First-principles data

When monoclinic ZrPbO$_{3}$ (P2$_{1}$/m) is calculated with B1WC, the calculated energy gap is 3.88 eV.